β-phase Si$_{3}$N$_{4}$ (0001) surface with areal densities of 6.0 NH$_{2}$/nm² and 6.0 NH/nm², band of the torsion of NH2 bonded to Hf (mixed with the wag of NH2 bonded to Hf; rock of NH2 bonded to Hf; one mode per cell) at the reacting site after the step N-Hf(NH2)(NEtMe)2* + NH3 → N-Hf(NH2)2(NEtMe)* + HNEtMe (earlier: Hf(NEtMe)4 binds at N-H and loses NEtMe as HNEtMe, then NH3 replaces the grafted group's NEtMe with NH2, releasing HNEtMe), computational cell 1.5 nm² in area by PBEsol (remark: not checked against measurements; the product may have lower forms; less sure, as it couples to atoms that were held; rough, from few k-points) → integrated IR absorption intensity per cell, summed over both in-plane polarisations 54 km/mol
bond scission in Ta(CH$_{3}$)$_{3}$Cl$_{2}$* yielding Ta(CH$_{2}$)(CH$_{3}$)$_{2}$Cl$_{2}$* + H* on Al-terminated Al$_{3}$Ta(110) after adsorption of an additional 17.2 Al atoms nm⁻², slab area 1.4 × 10⁻¹⁴ cm² per cell by harmonic transition-state theory on RPBE//rev-vdW-DF2 (remark: the barrier may be too high, as the path starts above the reactants' lowest state; a lower path, on which other bonds change too, may exist; may be too fast, as any rise to the separated fragments isn't counted; the reactant is unbound in this method, so this means little) → log10 of the forward rate constant in s⁻¹ at 200 °C -7.6, log10 of the forward rate constant in s⁻¹ at 300 °C -4.2, log10 of the forward rate constant in s⁻¹ at 400 °C -1.8
3C-SiC (space group F$\bar{4}$3m), point defect Cu$_{\mathrm{Si}}$, charge state -1, 2 unpaired electrons, free-carrier scattering neglected, defect concentration 1 × 10²⁰ cm⁻³ by r²SCAN + T-matrix and Boltzmann transport (remark: this method missed its lab check on dopants that give free carriers; the defect's scattering is probably a little low; leaves out scattering by the defect's spin or reorientation; rough, as its electronic state depends on the k-points; sensitive to a small gap between the defect's levels) → average rate of phonon scattering by defects at 2 THz 13 ns⁻¹, average rate of phonon scattering by defects at 3 THz 420 ns⁻¹, average rate of phonon scattering by defects at 4 THz 320 ns⁻¹, average rate of phonon scattering by defects at 6 THz 260 ns⁻¹, average rate of phonon scattering by defects at 8 THz 140 ns⁻¹, average rate of phonon scattering by defects at 12 THz 110 ns⁻¹
aqueous cleavage of the Si-O bond of Si(OH)2F-OH by HO2⁻ (keeping its O-O bond), 3 extra explicit H2O, [etchant] = 1 M, associative pathway by PBE0-D3(BJ)/SMD//B3LYP-D4 (remark: this method missed its lab check) → Gibbs free energy of activation ΔG‡ at 25 °C for the greatest climb from the reactants or any previously reached minimum 60.9 kJ mol⁻¹, log10 of the per-bond transition state theory rate in s⁻¹ at 25 °C in 1 M etchant 2.1
alpha-quartz SiO$_{2}$, O$_{\mathrm{i}}$-S$_{\mathrm{O}}$ pair, charge -1, spin 1/2, about C1 symmetry, nucleus: Si with 4 O at 1.64 to 1.77 Å and 1 S at 2.09 Å, 2.09 Å from the atom with the most spin by HSE06 (remark: this charge is never the stable one; the isotropic part lacks core polarization) → ²⁹Si A-tensor principal component of least magnitude 12.2 MHz, middle principal silicon-29 HFC value by magnitude 14.7 MHz, ²⁹Si A-tensor eigenvalue of greatest magnitude 15.4 MHz
Bi-doped GaN (P63mc, 2.78% of N sites substituted, 1.2×10²¹ cm⁻³), neutral dopants in a periodic supercell, undoped r2SCAN lattice parameters, without SOC by HSE06 on r²SCAN geometries (remark: not checked against measurements) → doping-induced shift of the lowest sublevel of the split valence band edge -0.152 eV, spectral weight of the lowest sublevel of the split valence band edge 80 %, doping-induced shift of the second-lowest sublevel of the split valence band edge 1.571 eV, spectral weight of the second-lowest sublevel of the split valence band edge 12 %
gaseous GaMe3(py), name: trimethyl(pyridine)gallium by G0W0@ωB97X-D3(BJ)//ωB97X-D3(BJ) (remark: not checked against measurements) → E$_{B}$ of occupied level 2 (numbered from the HOMO, degenerate levels grouped) 10.4 eV, E$_{B}$ of occupied level 3 (numbered from the HOMO, degenerate levels grouped) 10.7 eV, E$_{B}$ of occupied level 4 (numbered from the HOMO, degenerate levels grouped) 11.3 eV, E$_{B}$ of occupied level 5 (numbered from the HOMO, degenerate levels grouped) 12.7 eV, E$_{B}$ of occupied level 6 (numbered from the HOMO, degenerate levels grouped) 13.1 eV, E$_{B}$ of occupied level 7 (numbered from the HOMO, degenerate levels grouped) 13.3 eV
polar orthorhombic (Pca21) HfO2 with Y on 3.12% of the cation sites and V on 3.12% of the cation sites, stress-free, one quasi-random Hf30YVO64 cell by HSE06 (remark: not checked against measurements) → unit-cell edge length a 5.277 Å, unit-cell edge b 5.035 Å, lattice parameter c 5.069 Å